Ti at the coincidence boundary between Cu (111) and 3C-SiC (-1-1-1) terminated by C, substituting for Cu 0.9 Å from the interface plane, one solute atom per 0.72 nm², matched at 13:9 surface cells, rotated by 13.9°, SiC strained by -1.4% and -1.4% / r²SCAN (remark: not checked against measurements; an idealized interface, with no sites tried inside the SiC) / segregation energy relative to a substitutional site in bulk Cu (negative = favorable segregation) -1.15 eV
Ti at the Σ9 (111)/(-1-15) asymmetric [1-10] tilt boundary of an fcc Cu bicrystal, substituting for Cu 1.0 Å from the boundary plane, one solute atom per 1.00 nm² / r²SCAN (remark: this method missed its lab check) / segregation energy relative to a substitutional site in bulk Cu (negative = favorable segregation) -0.26 eV
silicon at the commensurate interface between Cu(111) and the Ta-terminated (0001) surface of trigonal Ta2N, one solute atom per 0.72 nm², matched at 13:9 surface cells, rotated by 13.9°, Ta2N strained by -1.2% and -1.2% / r²SCAN (remark: not checked against measurements; an idealized interface, with no sites tried inside the Ta2N) / lowest segregation energy, referenced to a substitutional site in bulk Cu (negative values favour segregation) -0.45 eV
Co at the Cu(111)/β-Si3N4(0001) coincidence interface, one solute atom per 0.50 nm², matched at 9:1 surface cells, rotated by 0°, Si3N4 strained by -0.3% and -0.3% / GGA-PBEsol (remark: not checked against measurements; an idealized interface, with no sites tried inside the Si3N4) / lowest segregation energy, referenced to a substitutional site in bulk Cu (negative values favour segregation) -0.44 eV
Ru at the coincidence interface of Cu(111) with Ti-terminated TiN(111), substituting on the most open Cu site, one solute atom per 0.66 nm², matched at 4:3 surface cells, rotated by 30°, TiN strained by -2.4% and -2.4% / r²SCAN (remark: not checked against measurements; an idealized interface, with no sites tried inside the TiN) / segregation energy relative to a substitutional site in bulk Cu (negative = favorable segregation) -1.01 eV
Al at the coincidence interface of Cu(111) with Ta-terminated rock-salt TaN(111), one solute atom per 0.72 nm², matched at 13:9 surface cells, rotated by 13.9°, TaN strained by -2.3% and -2.3% / GGA-PBEsol (remark: not checked against measurements; an idealized interface, with no sites tried inside the TaN; the partner has distorted) / lowest segregation energy, referenced to a substitutional site in bulk Cu (negative values favour segregation) -0.12 eV
Ag at the Cu/α-Al2O3 coincidence phase boundary, (111) plane of Cu against the Al-terminated (0001) plane of α-Al2O3, one solute atom per 0.72 nm², matched at 13:4 surface cells, rotated by 13.9°, Al2O3 strained by -4.2% and -4.2% / GGA-PBEsol (remark: not checked against measurements; an idealized interface, with no sites tried inside the Al2O3; the cell's two interfaces act on each other across the thin layer) / lowest segregation energy, referenced to a substitutional site in bulk Cu (negative values favour segregation) -0.62 eV
Zn at the coincidence interface of Cu(111) with two sheets of graphene, one solute atom per 0.66 nm², matched at 12:13 surface cells, rotated by 16.1°, graphene strained by -1.5% and -1.5% / rev-vdW-DF2 (remark: not checked against measurements; an idealized interface, with no sites tried inside the graphene) / lowest segregation energy, referenced to a substitutional site in bulk Cu (negative values favour segregation) -0.19 eV
Ag solute at the CSL-matched Cu(111)‖Ru(0001) interface, substituting on the most compressed Cu site, one solute atom per 0.72 nm², matched at 13:12 surface cells, rotated by 16.1°, Ru strained by -2.7% and -2.7% / r²SCAN (remark: not checked against measurements; an idealized interface, with no sites tried inside the Ru) / segregation energy relative to a substitutional site in bulk Cu (negative = favorable segregation) 0.05 eV